Computed values

At the rev-vdW-DF2 level, H2 on Ir(211) with 2.2 preadsorbed MeCp ligands per nm² (surface cell area 1.82 nm²) (remark: it may split as it lands) shows a H-H bond length within the adsorbate of 0.76 Å.

At the RPBE//rev-vdW-DF2 level, Al(CH3CH(CH2)CH3)2* on Al/Ru-terminated RuAl(110) (remark: the same calculation in rev-vdW-DF2 missed its lab check) shows a formation energy (against Al(s), CH4(g) and H2(g)) of 5.69 eV.

At the LAK on r2SCAN geometries level, an O atom (bonded to 2 In and 1 Ga; to 2 In, 1 Ga and 1 Zn without the defect; 2.52 Å from the defect) at an O vacancy with one H 4.1 Å away (charge -1; as H on metal; the missing O was bonded to 2 Ga and 1 Zn; the metals nearest to the vacant site are In at 2.0 Å, In at 2.1 Å, In at 2.4 Å, Ga at 2.8 Å and Ga at 3.5 Å) in am-InGaZnO4 (remark: such values missed their lab check; a learned potential made the glass; it may ionize in a larger cell; metals trap two of the electrons, and in HSE06 such forms are almost never as stable as charge +1) shows a quadrupole coupling C_Q of ¹⁷O of 5.11 MHz.

At the r2SCAN+rVV10 level, the band of the antisymmetric Mo-Cl stretch of Cl bonded to Cu and Mo (one mode per cell) at the reacting site after the step MoO2Cl2 → MoOCl2* + O* on bare Cu(111) surface (cell area 0.9 nm²) (remark: not checked against measurements; the product may have lower forms) shows an infrared intensity (per cell, field normal to the surface) of 0.0 km/mol.

At the r2SCAN-D4//ωB97X-D3(BJ) level, gaseous Ni(OH)(dmap) (name: (1-dimethylamino-2-propoxo)(hydroxo)nickel) (remark: not checked against measurements) shows a vertical ionization energy of 7.76 eV, an adiabatic ionization energy of 7.36 eV, a vertical electron affinity of 0.26 eV, an adiabatic electron affinity of 0.45 eV and an anion vertical detachment energy of 0.96 eV.

At the r²SCAN level, a Zn atom (bonded to 4 O; 3.19 Å from the defect) at an O vacancy (charge +2; the missing O was bonded to 2 In and 1 Zn; nearest metals In at 2.1 Å, Zn at 2.2 Å, In at 2.3 Å, Zn at 2.6 Å and Zn at 3.2 Å) in amorphous InZnO_x (In/Zn = 1/2) (remark: such values missed their lab check; a learned potential made the glass) shows a quadrupole coupling C_Q of ⁶⁷Zn of -21.4 MHz and a field-gradient asymmetry η of 0.34.

According to HSE06, antisite Si on the C sublattice (Si_C) in 3C-SiC (net magnetization 1 μB (q = +1), 0 μB (q = 0)) (remark: the carrier changes its orbital on the way; from an extrapolated curve; such barriers missed their lab check, and real ones can be far lower) has a classical capture barrier from the configuration-coordinate curves (hole capture at charge 0) of 0.00 eV.

According to DD-PBE0 on r2SCAN geometries, an extra Ta atom in organosilicate glass (SiCOH) with two methyl groups to three Si (charge +2, Fermi level at mid-gap, mean over cells' lowest sites) (remark: not checked against measurements; the glass is a bond-switching model) has a solution energy (against a free Ta atom) of -3.10 eV.

At the PBEsol on HSE06 geometries level, the Si-Si pair (Si_Al–Si_Al) in alpha-Al2O3 (charge -1, spin 1/2, about C3 symmetry, nucleus: O with 4 Al at 1.87 to 1.98 Å, 2.69 Å from the atom with the most spin, mean of 3 alike) (remark: this charge is never the stable one) shows an isotropic ¹⁷O hyperfine coupling a of -55.1 MHz, an axial ¹⁷O hyperfine coupling b (A∥ = a + 2b) of -7.48 MHz, a quadrupole coupling eQVzz/h of ¹⁷O of 2.05 MHz and a net spin on the atom (in its Voronoi cell) of 0.065 electrons.

According to rev-vdW-DF2//r2SCAN+rVV10, the reaction Zr* + 4 F* + 3 HI(g) → Zr vacancy + ZrFI3(g) + 3 HF(g) at a top Zr atom (originally bonded to 6 F; already out on the surface, 6.4 Å from its lattice site) on fluorinated monoclinic ZrO2(-111) surface at a F coverage of 18.0 nm⁻² (with surface reconstruction, 1.33 nm² surface cell) (remark: r2SCAN+rVV10 missed its lab check on which materials etch; the surface has many rebuilt forms, and lower ones may exist; the surface is metastable, as it has a lower form) has an overall reaction energy per atom removed of 3.05 eV.

According to PBE0-D3(BJ)/SMD//B3LYP-D4, the aqueous cleavage of the Si-Si bond of SiH2(SiH3)-SiH3 (a cluster model of silicon) by OH⁻ (6 further explicit waters, etchant at 1 mol/L, associative path) (remark: this method missed its lab check) has a Gibbs energy barrier at 25 °C (largest rise from the reactants or any minimum reached first) of 59.4 kJ/mol and a log10 of the Eyring rate per bond in s⁻¹ (25 °C, 1 mol/L of etchant) of 2.4.

According to transition-state theory on r2SCAN+rVV10, the reaction SiH2(g) + Cl* → SiH2Cl* (insertion in a surface bond) at a surface Sn atom next to Ge on Cl-terminated Ge(001)-(2×1) (2.56 nm² surface cell) (remark: not checked against measurements; a lower path may exist) has a log10 of the rate constant of crossing the barrier in s⁻¹ (from the adsorbed state, 300 °C) of 10.3, a log10 of the rate constant of crossing the barrier in s⁻¹ (from the adsorbed state, 400 °C) of 10.6 and a log10 of the rate constant of crossing the barrier in s⁻¹ (from the adsorbed state, 500 °C) of 10.8.

At the DD-RSH-CAM level, F-site As (As_F) in rhombohedral YOF (remark: an unsure finite-size correction; the host's gap may be too wide) shows a transition level above valence band (+6/+4) of 3.19 eV and a transition level below conduction band (+6/+4) of 5.34 eV.

At the HSE06 (partly with r2SCAN force constants) + T-matrix level, Hf-site Ca (Ca_Hf) in baddeleyite-type HfO2 (defect charge of -2) (remark: not checked against measurements; the defect's scattering is probably a little low; a charged defect's resonance can depend on the cell's size; the host's anharmonic force constants fit less well than usual) shows a lowest resonant phonon-scattering frequency (sharp or broad, from the scattering phase shifts) of 4.5 THz.

At the r²SCAN level, an O atom (bonded to 4 Zn; 3.30 Å from the defect) at an O vacancy (charge +2; the missing O was bonded to 2 In and 2 Zn; nearest metals Zn at 2.3 Å, Zn at 2.4 Å, In at 2.5 Å, In at 2.6 Å and Zn at 2.9 Å) in amorphous In-Zn oxide (In:Zn = 1:3) (remark: such values missed their lab check; a learned potential made the glass) shows a quadrupole coupling C_Q of ¹⁷O of 2.41 MHz and a field-gradient asymmetry η of 0.66.

According to HSE06, a substitutional Pd impurity (Pd_C) in cubic diamond (C) (charge +1, spin 1/2, about C3v symmetry, nucleus: C with 4 C at 1.52 to 1.55 Å, 2.25 Å from the atom with the most spin, mean of 3 alike) has an isotropic ¹³C hyperfine coupling a of 37.6 MHz, an axial ¹³C hyperfine coupling b (A∥ = a + 2b) of 4.29 MHz, a net spin on the atom (in its Voronoi cell) of 0.035 electrons, a net s spin on the atom (in its PAW sphere) of 0.005 electrons and a net p spin on the atom (in its PAW sphere) of 0.020 electrons.